| compound | system | method | remark | shift of the onset of the O K-edge absorption (relative to the same atom without the defect) [eV] | shift of the centroid of the O K-edge absorption (relative to the same atom without the defect) [eV] |
|---|---|---|---|---|---|
| low-density amorphous InGaZnO4 (5.53 g/cm³) | O atom (of a hydroxyl; neighbours In at 2.10 Å (which has 5 O), In at 2.10 Å (6 O); H at 0.990 Å; 0.99 Å from the defect) at interstitial H (charge +1; as a hydroxyl; nearest metals Ga at 2.5 Å, In at 2.7 Å, In at 2.7 Å, In at 2.8 Å and Zn at 3.1 Å) | LAK with a full core hole on r2SCAN geometries | such values missed their lab check; a learned potential made the glass | 1.26 | 1.21 |